First-principles data

ZrSiO4 in I41/amd, Sn on Si's site by DD-RSH-CAM (remark: this charge state isn't settled) -> distance between Sn and its nearest neighbor O in the +4 charge state 1.88 angstrom, off-center distance of the Sn dopant, charge state +4 1.77 angstrom, distance between Sn and its nearest neighbor O in the 0 charge state 1.88 angstrom, off-center distance of the Sn dopant, charge state 0 0.00 angstrom, distance between Sn and its nearest neighbor O in the -2 charge state 2.04 angstrom, off-center distance of the Sn dopant, charge state -2 0.59 angstrom